First-principles data

Task: estimate the r²SCAN result for ZnRe2N4 (zinc rhenium nitride) (Pbcm, orthorhombic).
Answer: D_calc 10.77 g cm⁻³ and E_coh per atom 5.29 eV/atom

Q: What does r²SCAN give for intermetallic TaRh3Pt4 (P4/mmm, tetragonal) (no spin)?
A: The D_calc is 17.64 g cm⁻³, the E_coh per atom is 6.11 eV/atom and the N(E_F) is 1.054 per eV per atom.

Task: estimate the r²SCAN result for Ba7Ru8O32 (P1).
Answer: D_calc 4.58 g cm⁻³, formation energy with respect to competing phases 30 meV per atom, E_coh per atom 4.99 eV/atom and N(E_F) 0.28 per eV per atom

Task: estimate the r2SCAN+rVV10 result for Bi2LaO4I (P4/mmm, tetragonal).
Answer: D_calc 8.05 g cm⁻³, formation energy with respect to competing phases -66 meV per atom and E_coh per atom 4.88 eV/atom

Q: What does r²SCAN give for intermetallic Pt4Cu3 (P6_3/mmc, hexagonal)?
A: The D_calc is 16.57 g cm⁻³, the formation energy with respect to competing phases is 26 meV per atom, the E_coh per atom is 5.06 eV/atom and the N(E_F) is 0.67 per eV per atom.

Q: What does r²SCAN give for Co2NiGe3 (P212121)?
A: The D_calc is 8.94 g cm⁻³, the formation energy with respect to competing phases is 114 meV per atom, the E_coh per atom is 4.33 eV/atom and the N(E_F) is 0.48 per eV per atom.

Task: estimate the r²SCAN result for Zr4TiGe3 (zirconium titanium germanide) (I4/mcm, tetragonal).
Answer: D_calc 6.96 g cm⁻³, formation energy with respect to competing phases 43 meV per atom, E_coh per atom 5.71 eV/atom and N(E_F) 0.50 per eV per atom

Task: estimate the r²SCAN result for SmBS3 (Pna21).
Answer: D_calc 4.29 g cm⁻³ and formation energy with respect to competing phases -11 meV per atom

Task: estimate the r²SCAN result for Au2Ag6Pt19Ni8Mg (P-3m1, trigonal).
Answer: D_calc 16.25 g cm⁻³, formation energy with respect to competing phases 26 meV per atom, E_coh per atom 4.89 eV/atom and N(E_F) 0.58 per eV per atom

Task: estimate the r²SCAN result for Ti5AlPb2 (P4/mmm).
Answer: D_calc 7.42 g cm⁻³, formation energy with respect to competing phases 164 meV per atom, E_coh per atom 4.16 eV/atom and N(E_F) 0.82 per eV per atom

Task: estimate the r2SCAN+rVV10 result for Sc4GeSi2Te (Cmcm, orthorhombic).
Answer: D_calc 4.52 g cm⁻³, E_coh per atom 5.13 eV/atom and N(E_F) 0.485 per eV per atom

Q: What does r²SCAN give for Bi3Au5ReSb3As6 (P-3, trigonal)?
A: The D_calc is 10.42 g cm⁻³, the formation energy with respect to competing phases is 122 meV per atom, the E_coh per atom is 3.06 eV/atom and the N(E_F) is 0.45 per eV per atom.